First-principles data

We ran r²SCAN on strontium zinc oxide [P3₁21, No. 152] and found that its static εr is 14.3.
We ran r2SCAN+D4 on cubic calcium fluoride (+2% axial strain along [110] at fixed cross-section) and found that its static εr is 7.5. As measured, unstrained CaF2 (Fm-3m) has a static permittivity of 6.76 (at 100 kHz).